Nb2O5, neutral oxygen vacancy (V_{O}) (site 1 of 5) in a sheet, periodic cell with 28 atoms by r²SCAN → ionization energy 6.95 eV